Calculated properties

* InGaZnO4 (space group P2/m), Rh on Ga's site, Ga and Zn ordered in rows, charge +1, spin 1/2, about Cs symmetry: DD-PBE0 on HSE06 geometries net unpaired spin on all gallium atoms combined 0.02 electrons, net unpaired spin on all indium atoms combined 0.00 electrons, net unpaired spin on all oxygen atoms combined 0.32 electrons, net unpaired spin on all rhodium atoms combined 0.65 electrons, net unpaired spin on all zinc atoms combined 0.01 electrons
* wurtzite GaN (space group P63mc), Li on Ga's site, charge 0, spin 1, about Cs symmetry: HSE06 net unpaired spin on all gallium atoms combined -0.04 electrons, net unpaired spin on all lithium atoms combined 0.06 electrons, net unpaired spin on all nitrogen atoms combined 1.98 electrons